Calculated properties

HSE06 on r2SCAN geometries gives an O atom (bonded to 1 Ga and 2 Zn; 3.16 Å from the defect) at an O vacancy (charge +2; the missing O was bonded to 1 In, 1 Ga and 1 Zn; nearest metals In at 1.7 Å, Zn at 2.1 Å, Zn at 3.0 Å, Ga at 3.1 Å and Ga at 3.4 Å) in InGaZnO$_4$ (amorphous) (remark: such values missed their lab check; a learned potential made the glass; includes a lasting rearrangement of the glass) a C_Q (e²qQ/h) of ¹⁷O of 5.08 MHz.